Formula, Symmetry, System, Functional, Density of states within about 0.2 eV of the Fermi level [states/eV per atom]
Sc2NO, No. 15, "(0 0 1) face, d_slab = 6.7 Å", PBEsol, 0.287
Ca3Ga4Si2, -, "(110) film, about 8 Å thick (on the ordered crystal's own axes)", LDA, 0.522